Mg2Cd3SSe4 [Imm2], neutral Cd vacancy (next to 1 S and 3 Se), 30-atom cell | DFT-r2SCAN | mean outward NN displacement Δr around the defect: -0.069 Å | max. displacement of host atoms: 0.126 Å
Ca2Ir3ZnGa4 [P-4m2], neutral Ga-on-Ir antisite (4-fold site), 30-atom cell | DFT-PBEsol | mean outward NN displacement Δr around the defect: 0.080 Å | max. displacement of host atoms: 0.100 Å
Rb3Mn2Br7 [I4/mmm, no. 139], neutral V_Rb defect (12-fold site), supercell of 24 atoms | DFT-r2SCAN (remark: not the ground state) | mean outward NN displacement Δr around the defect: 0.006 Å | max. displacement of host atoms: 0.106 Å
TiRhCu2 [P4/mmm], neutral Rh-on-Ti antisite, 32-atom cell | DFT-r2SCAN | mean outward NN displacement Δr around the defect: 0.003 Å | max. displacement of host atoms: 0.074 Å
YZrMo4 [F-43m], neutral Y-on-Zr antisite, 24-atom cell | DFT-r2SCAN | mean outward NN displacement Δr around the defect: 0.021 Å | max. displacement of host atoms: 0.029 Å
MnPt8 [I4/mmm, no. 139], neutral V_Pt defect (next to 1 Mn and 11 Pt), supercell of 27 atoms | DFT-r2SCAN | mean outward NN displacement Δr around the defect: -0.054 Å | max. displacement of host atoms: 0.069 Å
Mg7Zn [P3m1, no. 156], neutral V_Zn defect, supercell of 72 atoms | DFT-r2SCAN | mean outward NN displacement Δr around the defect: 0.031 Å | max. displacement of host atoms: 0.040 Å
Ta4V2C3 [P3m1, no. 156], neutral v_C defect (site 2 of 3), supercell of 36 atoms | DFT-r2SCAN | mean outward NN displacement Δr around the defect: 0.038 Å | max. displacement of host atoms: 0.078 Å